DFT results

formula, functional, remark, pressure [GPa]
a-Si58C19H16O7 (2.481 g/cm3), r²SCAN+rVV10, a learned potential made the glass, 1.1